DFT results

According to RPBE//rev-vdW-DF2, CHCHCH on Al-terminated NiAl(100) (remark: the same calculation in rev-vdW-DF2 missed its lab check) has a formation energy (against CH4(g) and H2(g)) of 2.62 eV. At the LAK ΔSCF on r2SCAN geometries level, a Zn atom (neighbours O at 1.84, 1.86 and 1.93 Å; nearest metal Zn at 2.73 Å; 2.46 Å from the defect) at an O vacancy (charge +2; the missing O was bonded to 1 In and 3 Zn; nearest metals Zn at 2.0 Å, Zn at 2.2 Å, Zn at 2.5 Å, In at 2.6 Å and In at 3.3 Å) in In-Zn-O in the amorphous phase (In:Zn at. ratio 1:5) (remark: not checked against measurements; a learned potential made the glass; without the cell's charged background, about 0.2 eV higher per unit of positive charge) shows a core-level Zn 2p binding-energy shift (relative to its element's mean in the defect-free film) of 0.94 eV. According to DFT (r2SCAN), polar orthorhombic (Pca21) ZrO2 with Pr on 12.5% of the cation sites and compensating vacancies on 3.12% of the O sites (unstressed, one Zr28Pr4O62 special quasi-random structure, single-domain, long axis labelled 1, positive 3 along the polarization relative to the fluorite parent phase) (remark: not checked against measurements; the polar phase is strongly distorted) has a piezoelectric constant d33 of 0.2 pm/V, a piezoelectric constant d31 of -0.6 pm/V, a piezoelectric constant d32 of -1.7 pm/V, a piezoelectric constant d15 of 2.6 pm/V, a piezoelectric constant d24 of 12.2 pm/V and a piezoelectric constant d33,f of a clamped film (along c) of -0.51 pm/V. At the r2SCAN+rVV10 level, GaN(10-10) passivated by one OH on each outermost Ga and one H on each outermost N, with 6.1 HCl per nm² adsorbed (0.99 nm² surface cell) (remark: a rebuilt layer, which a real surface needn't reach; from a provisional projection) shows a mean ICOHP of the intact back bonds to N before the modification (surface Ga bonded to 1 Cl of the added atoms) of -5.52 eV and a mean ICOHP of the intact back bonds to N after the modification (surface Ga bonded to 1 Cl of the added atoms) of -5.69 eV. At the hybrid DFT (HSE06) level, Ge(Al)–Mg(Al) in AlN (charge -1, spin 1/2, about C1 symmetry, nucleus: N with 3 Al at 1.87 to 1.89 Å and 1 Ge at 1.99 Å, 1.99 Å from the atom with the most spin) (remark: this charge is never the stable one) shows a principal ¹⁴N hyperfine value (smallest in size) of 71.0 MHz, a principal ¹⁴N hyperfine value (middle in size) of 71.2 MHz, a principal ¹⁴N hyperfine value (largest in size) of 90.1 MHz and a core-polarization part of the isotropic ¹⁴N hyperfine coupling of -5.12 MHz. According to PBE0-D3(BJ)/SMD//B3LYP-D4, the aqueous cleavage of the Ge-O bond of GeH2(GeH3)-OH (a cluster model of germanium) by water (extra explicit H2O: 3, medium: pure water, mechanism: associative) (remark: this method missed its lab check; the change with temperature is unreliable) has a log10 of the Eyring rate per bond in s⁻¹ (80 °C, in pure water) of -2.8 and a log10 of the Eyring rate per bond in s⁻¹ (160 °C, in pure water) of -1.3. According to r2SCAN+rVV10, a surface Si atom (bonded to 3 Co and 2 Si, and to Cl of the adsorbate; level with the adsorbate-free surface's top heavy atom) beside reacted GaCl3 (split into Cl2Ga (on Co and Si) and Cl (on Co and Si)) on CoSi2(111) (bare, Si-Co-Si termination) (surface coverage 0.91 nm⁻²) (remark: other products may be lower) has a shortest bond length Si-Co of 2.25 Å, a longest bond length Si-Co of 2.27 Å, a shortest bond length Si-Si of 2.53 Å, a longest bond length Si-Si of 2.56 Å and a bond length Si-Cl (to the adsorbate) of 2.23 Å. At the DFT (r2SCAN) level, Cl bound to the C vacancy in AlCV2 in P63/mmc (relative to the defect-free crystal, Cl adjacent to 6 V, HCl as Cl source and H2 as by-product, pure C as reservoir for the removed C) (remark: not checked against measurements) shows a solution energy (without zero-point energy) of 4.78 eV and a solution energy (with zero-point energy) of 4.81 eV. According to rev-vdW-DF2, Cp adsorbed on Si-terminated TaSi2(10-12) precovered with 15.7 Si per nm² (surface cell area 1.53 nm²) (remark: this method missed its lab check on clean surfaces; the layer has a lower arrangement that the search missed; the layer is metastable) has a formation energy (against CH4(g) and H2(g)) of 4.62 eV and a change in adsorption energy from the clean surface (positive if weaker) of -0.57 eV. At the PBEsol on r2SCAN+rVV10 geometries level, Y in place of Hf at the 180° domain wall on (010) in polar orthorhombic (Pca21) Hf0.5Zr0.5O2 (with the tetragonal pattern kept and the polar layers in register, cations ordered in planes that alternate along c, at -2% biaxial strain across the polar axis, charge -1, defect at (0, 0, 0) of the non-polar parent's cell, one defect per 53 Å² of wall, wall moving with oxygen staying in its cation tetrahedron) (remark: not checked against measurements; the wall slides freely from some places; uncorrected for its images' field, which can attract the wall) shows a highest overall climb for the wall to pass the defect (easier direction) of 0.452 eV and a highest overall climb for the wall to pass the defect (harder direction) of 0.526 eV. According to transition-state theory on PBEsol with r2SCAN+rVV10's prefactor, a lone Na ad-atom on Ir(100) (remark: the same calculation in r2SCAN+rVV10 missed its lab check on barriers; only a scale, as the barrier is under 3 kT) has a rate per path of hopping in the easiest direction (400 °C) of 2.2e+11 s⁻¹. At the PBE0-D3(BJ)/SMD//B3LYP-D4 level, Cd-Se bond breaking by HCl(aq) in CdSe modeled as a Cd(OH)(H2O)2-SeH cluster (3 more waters included explicitly, 1 mol dm⁻³ etchant with its components already associated, metal first takes up the new ligand) (remark: this method missed its lab check; the metal has fewer neighbors than in many solids, so may react far more easily than its film; the metal may hold too few waters; ωB97M-V's barriers on metals are below measured ones) shows a Gibbs energy barrier at 25 °C (largest rise from the reactants or any minimum reached first) of 58.9 kJ/mol and a log10 of the Eyring rate per bond in s⁻¹ (25 °C, 1 mol/L of preassociated etchant) of 2.5. According to DD-PBE0 on HSE06 geometries, S(O)–Si(Hf) in monoclinic HfO2 (charge +1, spin 1/2, on the O site with 4 Hf at a mean 2.20 Å, about C1 symmetry, nucleus: O with 1 Si at 1.76 Å and 2 Hf at 2.12 to 2.19 Å, 2.62 Å from the atom with the most spin) (remark: this charge is never the stable one) has an isotropic ¹⁷O hyperfine coupling a of -4.22 MHz, an axial ¹⁷O hyperfine coupling b (A∥ = a + 2b) of -2.53 MHz, a quadrupole coupling eQVzz/h of ¹⁷O of -3.71 MHz and a net spin on the atom (in its Voronoi cell) of 0.015 electrons. According to DFT (PBEsol), wurtzite AlN with Mg and Hf substituting for 25% and 25% of all cations, respectively, and successively filling neighboring (0001) planes (Al24Mg12Hf12N48 supercell, cell shape and volume relaxed to zero stress) (remark: the same calculation in r2SCAN+rVV10 missed its lab check) has an optical permittivity perpendicular to c of 5.57 and an optical permittivity along c of 5.64. According to hybrid DFT (HSE06), a Si(As) center in Al3As4In in P-43m (chemically ordered alloy) (remark: a further charge may be stable; not checked against measurements) has a highest stable charge of 0.00 e and a lowest stable charge of -1 e. At the r2SCAN on r2SCAN+rVV10 geometries level, the reaction As-As + HCl → As-Cl + H-As of one molecule with one As-As bond in amorphous As2Se3 network (typical-bond average, N = 3) (remark: barely checked against measurements; a learned potential made the glass; probably about 0.2 eV too low, to judge by coupled cluster on molecules; many such bonds gave no path; at some sites the attacked bond doesn't fully break) shows a transition-state energy (relative to the free gas and the empty glass) of 1.52 eV and an activation barrier (from the molecule's lowest state beside the bond) of 1.33 eV. At the DFT (r2SCAN) level, the (10-11) face of MoP in P-6m2 (WC structure type, 16.8 Å relaxed slab, surface cell 1×1, cleavage spacing 1.75 Å, Mo/P terminated faces, at the Mo-terminated surface the Mo atom lying 0.65 Å below the outermost atom) (remark: r2SCAN probably overstates the clean faces' magnetism) shows an outward displacement from the bulk site of -0.40 Å, a lateral displacement from the bulk site of 1.74 Å, a Bader charge of 0.82 e, a shortest Mo-P distance of 2.457 Å and an atomic magnetic moment of 0.73 μB. According to ωB97M-V//ωB97X-D3(BJ), the gas-phase protolysis Cu(dmap)2 + CH3CH(CH3)OH → Cu(CH3CH(CH3)O)(dmap) + Hdmap (Hdmap: 1-dimethylamino-2-propanol, dmap: 1-dimethylamino-2-propoxide) (remark: this method missed its lab check on transition metals' reaction enthalpies) has a reaction enthalpy at 298 K of 87.1 kJ/mol, a Gibbs energy of reaction at 100 °C and 1 bar of 76.0 kJ/mol, a Gibbs energy of reaction at 200 °C and 1 bar of 73.8 kJ/mol, a Gibbs energy of reaction at 300 °C and 1 bar of 71.8 kJ/mol and a Gibbs energy of reaction at 400 °C and 1 bar of 69.8 kJ/mol. At the optB88-vdW//rev-vdW-DF2 level, the reaction Al(CH3)2(Cp)* → Al(CH3)(Cp)* + CH3* on Al/Cu-terminated θ-CuAl2(101) (remark: the same calculation in rev-vdW-DF2 missed its lab check) shows an activation barrier from the adsorbed reactant of 0.25 eV and an energy of the transition state relative to the gas-phase reactant of -1.06 eV. According to B3LYP-D4/C-PCM, the second intermediate in the aqueous cleavage of the Ge-O bond of Ge(GeH3)2(OH)-OGeH3 (a cluster model of germanium's native oxide) by H2O2 (keeping its O-O bond) (3 further explicit waters, etchant at 1 mol/L, associative path; at this point: adduct) has a Ge-O distance (bond to the leaving group) of 1.951 Å. According to r2SCAN+rVV10 on r2SCAN geometries, an extra Ni atom in organosilicate glass (SiCOH) with CH2 as a quarter of its bridges (E_F = E_CBM − E_g/2) (remark: not checked against measurements; the glass is a bond-switching model) has a most stable charge state of 0.00 e. According to HSE06-D3(BJ)//r2SCAN+rVV10, the reaction Sr* + 2 F* + 2 pyridine(g) → Sr vacancy + SrF2(py)2(g) (py = pyridine) at a top Sr atom (originally bonded to 7 F) on SrF2 (111) (1.29 nm² surface cell) (remark: not checked against measurements) has an overall reaction energy per atom removed of 4.82 eV. At the r2SCAN+rVV10 level, Fe_6/ML-MoSe2 (ML = monolayer) (most favorable adsorption geometry found, cluster unreacted with the surface) (remark: this method missed its lab check; rests on an intact structure that is metastable against reacting with the surface) shows a binding energy per atom against isolated adatoms (positive if bound) of 1.17 eV, an energy to detach one atom as an isolated adatom of 1.98 eV, an energy per atom relative to the bulk metal of 2.05 eV, a binding energy per atom against free atoms (positive if bound) of 2.83 eV, an energy to split into adsorbed clusters of 4 and 2 atoms of 3.33 eV and an energy to split into adsorbed clusters of 3 and 3 atoms of 3.73 eV. At the DFT (r2SCAN) level, an interstitial N2 molecule in amorphous In-Ga-Zn oxide (In:Ga:Zn = 2:2:1) (mean over sites beside voids) (remark: a learned potential made the glass; not checked against measurements; a lower hop is often missed; one hop doesn't show how mobile it is; the sites that gave a value needn't be typical) shows a lowest single-hop barrier (charge 0, N2 moves to another place) of 1.20 eV.